Simulation summary

crystal	method	remark	static dielectric constant
melt-quenched amorphous arsenic-selenium (43 at.% As and 57 at.% Se)	DFT-r2SCAN	a learned potential made the glass	12.4
melt-quenched amorphous Si39O26.8N34.1	DFT-r2SCAN	a learned potential made the glass	6.70
melt-quenched amorphous Al14.9Si13.6B11.6O45.5N14.4	DFT-r2SCAN	a learned potential made the glass	6.10
glassy Si0.78Sr0.22O0.564N0.811	DFT-r2SCAN	a learned potential made the glass	9.60